First-principles data

Task: estimate the rev-vdW-DF2//r2SCAN+rVV10 result for the etch step (*O)3Si(OH) + HF(g) → (*O)3SiF + H2O(g) (HF replacing OH) on α-quartz SiO2(10-10) with 7.6 vicinal silanols per nm² (1.31 nm² supercell) (remark: r2SCAN+rVV10 missed its lab check on barriers).
Answer: activation barrier (from the adsorbed state) 1.19 eV, transition-state energy (relative to the separated reactants) 0.56 eV and reverse barrier (from the adsorbed products) 1.25 eV

Q: What does HSE06-D3(BJ)//r2SCAN+rVV10 give for the etch step (*Si)2(*SiCl)Si• + CH3F(g) → (*Si)2(*SiCl)SiF + CH3(g) (the dangling bond taking F from CH3F) on Si(100)-(2×1), with one Cl on each dimer atom (1.18 nm² cell) (remark: this method missed its lab check on barriers; its electronic state is in doubt; semilocal DFT tends to lower or remove radicals' barriers)?
A: The activation barrier (from the adsorbed state) is 0.75 eV, the transition-state energy (relative to the separated reactants) is 0.55 eV, the reverse barrier (from the adsorbed products) is 1.39 eV and the overall barrier (largest rise from any state to a later one, desorption included) is 0.75 eV.